Calculated properties

r2SCAN+rVV10 run on cubic Fe(110) on top of cubic PbSe(110) finished: minimum atom–atom distance between film and substrate = 2.36 Å, interfacial dipole energy = 0.756 eV
r2SCAN+rVV10 run on orthorhombic Zr₃AlN(001) on top of fcc Cu(111) finished: work of separation per unit area = 3.19 J/m², minimum atom–atom distance between film and substrate = 2.39 Å, contact potential difference Φ(Zr₃AlN) − Φ(Cu) = -0.995 eV
r2SCAN+rVV10 with HSE06 band edges run on Cr(110)–1L-GaS interface (remark: this method failed a lab check: a barrier's change between two contacts, against spectra) finished: Schottky barrier height for electrons = 0.876 eV, Schottky barrier height for holes = 2.40 eV
r²SCAN run on Na2Cd3F8 (space group R-3m) finished: total magnetic moment per atom = 0.0 μB per atom